Calculated properties

Compound & Space group & Case & Theory & Remark & Result & experimental value \\
\hline
1T-VSe2 & P-3m1 & +1.6% biaxial strain in the (0001) plane & r2SCAN+D3(BJ) & without LO-TO splitting & highest optical phonon frequency at Γ 302 cm^-1 & - \\
Co-Pd-Ag-In compound CoPdAgIn & Pmmm & +4.5% shear, axes [001] and [010] & AM05+SOC & - & DOS within ~0.2 eV of E$_F$ 1.091 states/eV per atom; maximum atom-resolved spin moment 1.384 μ_B; max. abs. orbital moment on a single atom 0.144 μ_B & - \\
Ti-Cu-Al compound Ti$_3$CuAl$_2$ & P4/mmm & - & EAM (force field) & - & incompressibility 81 GPa & - \\
indium gallium aluminum phosphide (In$_2$Ga$_3$AlP$_6$) & P$\bar{4}$m2 & - & PBEsol & - & atomic volume 21.8 Å^3/atom & - \\
cobalt aluminum germanide (Co$_2$AlGe$_2$) & P$\bar{3}$m1 & -1% biaxial strain parallel to (0001) & PBEsol & - & lowest ω$_{opt}$(Γ) (< 0 if imaginary) 155.4 cm^-1 & - \\
ordered GeTe$_{1.75}$Se$_{0.25}$ & P3m1 & - & r2SCAN & - & atomic volume 27.0 Å^3/atom & - \\
Mg-Hf-Ni-Pd compound MgHfNiPd & Cmm2 & - & HISS & - & atomic volume 16.5 Å^3/atom & - \\
trirutile MgBi$_2$O$_6$ & - & +1% biaxial strain parallel to (001) & PBEsol & - & calculated band gap E$_g$ 0.00 eV & unstrained MgBi2O6 (P42/mnm): optical gap 1.61 eV (diffuse reflectance) \\
Cd$_4$Hg$_3$S$_6$Se & R3m & external pressure of 4 GPa & Stillinger-Weber (force field) & - & lowest ω$_{opt}$(Γ) (< 0 if imaginary) 29.00 cm^-1 & - \\
lithium silver aluminum telluride (LiAgAl$_2$Te$_4$) & I$\bar{4}$ & - & HSE06 & without LO-TO splitting & highest optical phonon frequency at Γ 329 cm^-1 & - \\
gallium scandium oxide (GaScO$_3$) & R3c & - & PBEsol & - & lowest ω$_{opt}$(Γ) (< 0 if imaginary) 169.6 cm^-1; mean κ$_{lat}$ (T = 300 K) 9.410 W m⁻¹ K⁻¹; κ$_{ph}$(300 K) perpendicular to the c axis 9.309 W m⁻¹ K⁻¹; lattice thermal conductivity κ$_L$ along c at 300 K 9.613 W m⁻¹ K⁻¹; average lattice thermal conductivity of the isotopically pure crystal at 300 K 9.441 W m⁻¹ K⁻¹ & - \\
ordered SrMgZnSi$_{1.5}$Ge$_{0.5}$ & C2 & using the Sr$_2$Mg$_2$Au$_2$Si$_3$Ge cell parameters & PET-MAD-S 1.6 (machine-learned potential) & without LO-TO splitting & highest optical phonon frequency at Γ 363 cm^-1 & - \\
InCuOS & R$\bar{3}$m & - & optB88-vdW & doubtful: it includes the strain energy of another functional's geometry & ΔH$_f$ -0.90 eV/atom & - \\
VTiSiGe$_3$ & C2 & - & LDA & - & DOS within ~0.2 eV of E$_F$ 0.418 states/eV per atom & - \\
MgAgZn2Se4 & I-42m & - & PET-OMAD-S (machine-learned potential) & - & atomic volume 23.9 Å^3/atom & - \\
ordered Cs$_{0.5}$Rb$_{0.5}$Te & Pmc2$_1$ & +2% biaxial strain parallel to (001) & PET-OMat-S+D3(BJ) (machine-learned potential) & - & lowest ω$_{opt}$(Γ) (< 0 if imaginary) 25.18 cm^-1 & - \\